First-principles data

MACE-MPA-0 (machine-learned potential) run on ordered Hf0.5Ti0.5VO4 [P2, monoclinic] (remark: without LO-TO splitting) finished: highest Γ-point phonon frequency = 750 cm^-1
r²SCAN run on TiCoNaO4 [Pnma, orthorhombic] finished: net magnetic moment μ = 0.00 Bohr magnetons per atom
PET-MAD-S 1.6 (machine-learned potential) run on ordered NbW0.5Mo0.5 [Cmm2, orthorhombic], -0.8% uniaxial strain along [100] finished: energy difference ΔE with respect to the unstrained lattice = 0.686 meV/atom, uniaxial stress (+ tensile, − compressive) = -1.631 GPa
r²SCAN run on Ba2MnF6 [Cmce] finished: net magnetic moment μ = 0.00 Bohr magnetons per atom
GGA-PBE run on Al2BiScO6 [R3, rhombohedral], +1.6% uniaxial strain along [0001] (remark: without LO-TO splitting) finished: highest Γ-point phonon frequency = 685 cm^-1
GGA-PBEsol run on InGa3P3As [P3m1] finished: calculated smallest valence-to-conduction band gap at the same k-point = 0.636 eV
GGA-PBEsol run on AlAs (aluminum arsenide) [Pa-3, cubic] finished: νH = 0.254, Vickers hardness predicted by an empirical model = 6.397 GPa, speed of sound (longitudinal, polycrystalline) = 5.635 km/s, polycrystalline transverse sound velocity = 3.238 km/s, Debye characteristic temperature from elastic data = 388.5 K [expt.: AlAs (F-43m): Poisson's ratio = 0.27, longitudinal speed of sound = 5.7 km/s (approximate, derived from GaAs/AlAs superlattice line frequencies with elastic model, along growth axis, Raman folded acoustic phonons); AlAs (cubic, F-43m): Debye temperature = 417 K (300 K); AlAs (sphalerite, F-43m): microindentation hardness = 5 GPa (50 g load)]
GGA-PBEsol run on In4Se [P-421c, tetragonal], on the lattice of In4S finished: calculated bandgap energy = 0.00 eV
GGA-PBE run on Ga5AlN6 [P3m1], -2.4% biaxial strain in the (10-10) plane finished: cell volume per atom = 11.2 Å3/atom
MACE-MPA-0 (machine-learned potential) run on 2H-gallium arsenide finished: min. optical phonon freq. at Γ (imag. as negative) = 64.32 cm^-1
SevenNet-0 (machine-learned potential) run on ordered In0.5Ga0.5AlO3 [Cm, monoclinic], -3% biaxial strain in the (010) plane finished: min. optical phonon freq. at Γ (imag. as negative) = 91.02 cm^-1
GGA-PBEsol run on Nb2LaAgO7 [I-4m2, tetragonal] finished: lattice parameter along the a axis = 3.878 Å, cell length c = 21.11 Å, calculated density = 5.695 g cm⁻³, mean nearest-neighbour distance = 2.027 Å, shortest bond length from O to its first coordination sphere = 1.792 Å, maximum distance from O to its first-shell neighbors = 2.234 Å